DFT results

PBEsol ΔSCF on r2SCAN+rVV10 geometries predicts that a surface Hf atom (bonded to 6 O, and to Cl of the adsorbate; 1.8 Å below the adsorbate-free surface's top heavy atom; one of 2 alike) beside intact adsorbed SiCl4 on surface-hydroxylated m-HfO2(-111) (2.3 OH_t and 2.3 OH_br per nm²) (areal coverage of 0.76 per square nanometer) (remark: its lab check passed, but had no case like this; its calibration, in a metal, may not carry over; at best metastable, as a reacted form is lower; less sure for a transition metal in a compound) has an EB(Hf 4f7/2) (adsorbate-free surface E_vac = 0, calibrated to one experimental line) of 21.02 eV.